1. O vacancy near the interface of SiO<sub>2</sub> on the polar faces of GaN, N-face (000-1) GaN/a-SiO<sub>2</sub> interface 2, site 4.1 Å into the SiO<sub>2</sub>, bonded to 2 Si: TASK (remark: one site in one model; a metastable level in HSE06; the same calculation in HSE06 missed its lab check) (+2/+1) charge transition level above the VBM of GaN 0.97 eV, (+1/0) charge transition level above the VBM of GaN 0.51 eV
2. N vacancy with added O near the interface of Al2O3 on GaN(0001), 1.5 Å deep in GaN, interface 1, Ga-face (0001) GaN/Al<sub>2</sub>O<sub>3</sub>: TASK (remark: one site in one model; the same calculation in HSE06 missed its lab check) (+1/-1) charge transition level above the VBM of GaN 3.00 eV